First-principles data

According to GGA-PBEsol, Hf5TaGeC3 (P3m1) has a density of states within about 0.2 eV of the Fermi level of 0.491 states/eV per atom.
According to optB88-vdW, Cu4AgGa (Cmmm) (using the Au4AgGa cell parameters) has a density of states within about 0.2 eV of the Fermi level of 0.346 states/eV per atom.
At the GGA-PBEsol level, D022 NbAl3 (I4/mmm) ((110) biaxial strain, ε∥ = +2%, ε⊥ = 0) shows a density of states within about 0.2 eV of the Fermi level of 0.171 states/eV per atom, a mean Fermi velocity of 2.851 10⁵ m/s, an energy relative to the unstrained cell of 13.07 meV/atom and a mean in-plane stress, positive in tension of 6.365 GPa.
According to MVS, CsTiS2 (R3m) (remark: doubtful) has a density of states within about 0.2 eV of the Fermi level of 0.396 states/eV per atom and a mean Fermi velocity of 1.640 10⁵ m/s.
According to rMS-RPBEl, Ti3PdPt2Si3 (P3m1) (remark: doubtful: the average over energy may be far from the value at the Fermi level itself, and can even change the other way) has a density of states within about 0.2 eV of the Fermi level of 0.534 states/eV per atom.
At the LDA level, AgAu5P (P4/mmm) shows a density of states within about 0.2 eV of the Fermi level of 0.325 states/eV per atom.
At the mBEEF level, SnIn2GeP4 (Fmm2) (+1.5% biaxial strain in the (001) plane) shows a density of states within about 0.2 eV of the Fermi level of 0.089 states/eV per atom.
According to GGA-PBEsol, Y4Ir3Au (P4/mmm) (at 6 GPa) (remark: doubtful) has a density of states within about 0.2 eV of the Fermi level of 0.413 states/eV per atom.